Compound, Symmetry, Case, Theory, Result, observed
Fe3N, "C2221, no. 20", -, r²SCAN, "current spin polarization 0.0 %; ωp,min over all directions 2.22 eV; plasma frequency maximized over polarization directions 2.61 eV; product of bulk resistivity and electron mean free path 20.8 10⁻¹⁶ Ω m²; best-axis resistivity scaling figure of merit ρ0 × λ 17.7 10⁻¹⁶ Ω m²; resistivity scaling figure of merit ρ0 × λ (worst axis) 24.3 10⁻¹⁶ Ω m²", -
SrCaPd2H2, "P4mm, no. 99", -, r²SCAN, mass per unit volume 5.74 g/cm3; energy relative to competing phases 97 meV atom⁻¹; E_coh per atom 3.38 eV per atom; D(EF) 0.24 per eV per atom, -
PbMgGe2O6, "C2/c, no. 15", -, r²SCAN, V/N 13 Å³/atom, -
CsAu, "Cmcm, no. 63", -, r2SCAN+rVV10, magnetization M 0.0 μB/atom, -
ScZrN2, "P4/mmm, no. 123", -, r²SCAN, magnetization M 0.0 μB/atom, -
Sr2Sb, "I4/mmm, no. 139", -, r²SCAN, mass per unit volume 4.35 g/cm3; E_coh per atom 3.10 eV per atom; D(EF) 0.282 per eV per atom, -
beta-GaSe, P63/mmc, carriers: electrons, "PBEsol, with HSE06's band energies", "share of electron resistivity from LA and TA phonon scattering (nearest 5%) 10 %; m*_DOS (electrons, HSE06 bands) 0.26 m_0", -
Ca3YTe4, Pm-3m, "wavelength: 633, thickness: 10", "r2SCAN, from the optical spectrum", plasma frequency ωp of the free electrons 3.27 eV, -
LiVN2, R-3m, -, r²SCAN, magnetization M 0.0 μB/atom, -
LiPd, "R-3m, no. 166", -, r²SCAN, computed band-gap energy 0.0 eV, -
Lu3NiGa3Ge2, P-62m, -, r²SCAN, spin polarization P of the electric current (P < 0 for minority spin) 0.0 %, -
ordered Rb0.5K0.5Br3, "P2/m, no. 10", -, "r2SCAN with independent particles and HSE06's gap, at long wavelengths", static birefringence Δn (IPA) 0.567; index of refraction n(λ → ∞) at the independent-particle level 1.97, -
ZrNi2Si2, "I4/mmm, no. 139", -, r²SCAN, mass per unit volume 6.48 g/cm3; E_coh per atom 5.71 eV per atom; D(EF) 0.51 per eV per atom, -
K2Si4O9, "C2, no. 5", -, "r2SCAN, of the electrons alone, at long wavelengths", RI 1.479; refractive index anisotropy (Δn) 0.006, K2Si4O9 (amorphous): refractive index 1.495 (at 589 nm)
RbGaSbH, "P3m1, no. 156", "temperature: 300, bands: hse06, carriers: electrons, doping: 19", perturbation theory (r2SCAN), high-frequency dielectric constant used as input to AMSET 8.1, -
Nb2MoB2, "P4/mbm, no. 127", -, PBEsol with the coupling to phonons, electronic specific heat coefficient γ 3.93 mJ/(mol K²), -
Nb2Be, "I4/mcm, no. 140", -, r²SCAN, V/N 15 Å³/atom, -
KBa2H2I3, I4/mmm, -, r²SCAN, mass per unit volume 4.19 g/cm3; energy relative to competing phases 36 meV atom⁻¹; E_coh per atom 3.15 eV per atom, -
HfRe, Fd-3m, -, r²SCAN, mass per unit volume 17.73 g/cm3; energy relative to competing phases 227 meV atom⁻¹; E_coh per atom 7.08 eV per atom; D(EF) 0.74 per eV per atom, -
Rb2Ni3S4, Fmmm, -, HSE, computed band-gap energy 2.2 eV, -
Li3AuN4, R-3m, -, r²SCAN, mass per unit volume 5.24 g/cm3; E_coh per atom 3.73 eV per atom; D(EF) 0.245 per eV per atom, -
NaRuAs, P4/nmm, -, GGA-PBE, mass per unit volume 5.65 g/cm3; energy relative to competing phases -58 meV atom⁻¹; E_coh per atom 4.00 eV per atom; D(EF) 0.29 per eV per atom, -
Re3Ir4Cu, "P-6m2, no. 187", -, r²SCAN, formation energy per atom -0.2 eV per atom, -
Ba2UO2Cl2F4, "C2/m, no. 12", -, r²SCAN, mass per unit volume 5.24 g/cm3; energy relative to competing phases 28 meV atom⁻¹; E_coh per atom 5.47 eV per atom, -